Sr2BiSbO6 (space group R-3)
functional: SevenNet-l3i5 (machine-learned potential)
remark: doubtful: the cell and its end members may not have kept one structure
energy of mixing from SrBiO3 and SrSbO3 in the R-3 structure: -125.5 meV/atom